Ru(10-10) with 1.1 F per nm² on its terrace, etch step *RuO2 + *F → RuO2F(g) (the Ru is an adatom, and takes F from the terrace), 0.92 nm² cell; r2SCAN+rVV10 (remark: not checked against measurements; r2SCAN+rVV10's magnetism here may be an artefact; the open-shell product is less sure); overall energy barrier, desorption included (largest energy rise from any state to any later state) 6.69 eV
C in-diffusion at Ni/Si-terminated NiSi(010), b < a < c, C coverage 1.7 nm⁻², from the lowest-energy adsorption site to the lowest-energy site at depth ≤ 2.15 Å; rev-vdW-DF2 (remark: not checked against measurements; the saddle leads to a state with a displaced host atom); overall energy barrier without zero-point correction 1.33 eV; ZPE correction to the activation energy -0.04 eV; pre-exponential factor at 300 °C 8.7e+12 s⁻¹
trimethylsilylated amorphous SiO2 (2.1 OSi(CH3)3 nm⁻², 2.1 OH nm⁻²), etch step (*O)3Si(OH) + HF(g) + NH3(g) → (*O)2SiF(OH) + *OH + NH3(g) (HF breaking the Si-O back bond, with NH3 as the proton's relay), initial d(Si-O) = 1.60, 1.61, 1.62, 1.65 Å at the reacting Si, 1.61 Å bond broken, cell area 1.45 nm²; RPBE//r2SCAN+rVV10 (remark: r2SCAN+rVV10 missed its lab check on barriers; a better way to the gas may need less; a lower path may exist; a proton is already shared or passed in the adsorbed state; one patch of a glass that a learned potential made; one site of one small amorphous model); overall activation energy (maximum energy rise from any state to any later state, desorption included) 1.65 eV
LaCl3(10-10), ligand transfer Cl* + Sn(acac)2 → acac* + SnCl(acac), which hands acac to a top La atom (originally bonded to 8 Cl), 1.96 nm² cell; HSE06-D3(BJ)//r2SCAN+rVV10 (remark: r2SCAN+rVV10 missed its lab check on barriers; a more strongly bound state lies off this path); overall energy barrier, desorption included (largest energy rise from any state to any later state) 1.02 eV
H-covered 4H-SiC(0001) with one adatom bound to each topmost Si, etch step (*C)3Si• + IF5(g) → (*C)3SiF + IF4(g) (the dangling bond taking F from IF5), in-plane cell area of 0.98 nm²; RPBE//r2SCAN+rVV10 (remark: r2SCAN+rVV10 missed its lab check on barriers; no saddle was found; on the hexagonally stacked one of this polytype's two terraces; semilocal DFT tends to lower or remove radicals' barriers); overall activation energy (maximum energy rise from any state to any later state, desorption included) 0.07 eV
hydroxylated α-Al2O3(0001), with 15.3 bridging OH per nm², reaction O-H* + Al(acac)3 → O-Al(acac)2* + Hacac (first ligand exchange), 1.37 nm² cell; r2SCAN+rVV10 (remark: this method missed its lab check on barriers; a higher saddle may lie on the way; other bonds change too); overall activation energy (maximum energy increase from any state to any later state, including desorption) 1.51 eV
m-ZrO2(-111) carrying 2.3 terminal OH/nm², 2.3 bridging OH/nm² and 2.3 H2O/nm², reaction O-H* + Ta(NMe2)5 → O-Ta(NMe2)4* + HNMe2 (first ligand exchange), surface supercell of 1.33 nm²; HSE06-D3(BJ)//r2SCAN+rVV10 (remark: r2SCAN+rVV10 missed its lab check on barriers; the path ends above the lowest product, and the step's own rise may be far lower); overall activation energy, largest rise from any state to a later one, with desorption included 0.58 eV
zinc-blende ZnS(110) at full H2S coverage (one per top Zn), one third dissociatively adsorbed as SH and H, reaction S-H* + Ti(NMe2)4 → S-Ti(NMe2)3* + HNMe2 (first ligand exchange), surface supercell of 1.22 nm²; RPBE//r2SCAN+rVV10 (remark: r2SCAN+rVV10 missed its lab check on barriers; no saddle was found; the barrier from the intact adsorbed state is unknown; the reference surface relaxed to a lower form); overall activation energy, largest rise from any state to a later one, with desorption included 0.07 eV
(0001) face of β-Si3N4 bearing 6.0 NH2 and 6.0 NH per 100 Å², reaction N-H* + TiCp(NMe2)3 → N-Ti(C5H5)(NMe2)2* + HNMe2 (first ligand exchange), simulation cell of area 1.50 nm²; rev-vdW-DF2//r2SCAN+rVV10 (remark: r2SCAN+rVV10 missed its lab check on barriers; includes a rearrangement after desorption); overall activation energy (maximum energy increase from any state to any later state, including desorption) 1.51 eV